Simulation summary

* erbium platinum antimonide ErPtSb [F-43m, No. 216], at 300 K: r2SCAN phonon thermal conductivity (κph) 6.7 W/m·K, phonon thermal conductivity of the isotopically pure crystal 6.7 W/m·K, lattice thermal conductivity at a grain size of 100 nm 4.5 W/m·K, thermal diffusivity α (lattice only) 3.9 mm²/s, volumetric specific heat at constant volume 1.73 MJ/(m³ K), heat-capacity-weighted mean anharmonic linewidth relative to frequency (%) 0.78
* calcium lanthanum indium selenide Ca2LaInSe4 [P2/m, No. 10], at 300 K: r²SCAN+rVV10 (remark: These force constants put the top of the spectrum at 230 cm⁻¹, where frozen waves give 243, so the fit is doubtful) phonon thermal conductivity (κph) 1.9 W/m·K, phonon thermal conductivity of the isotopically pure crystal 1.9 W/m·K, lattice thermal conductivity at a grain size of 100 nm 1.6 W/m·K, thermal diffusivity α (lattice only) 1.3 mm²/s, volumetric specific heat at constant volume 1.43 MJ/(m³ K), heat-capacity-weighted mean anharmonic linewidth relative to frequency (%) 2.2